{"formula": "Al-substituting S at the [001] symmetric tilt Σ5 (210) grain boundary in CsCl-type RuAl", "case": "one solute atom per 1.19 nm²", "xc": "RPBE", "remark": "not checked against measurements", "segregation energy from a substitutional site in bulk RuAl (negative if bound) (most stable site) [eV]": -1.01}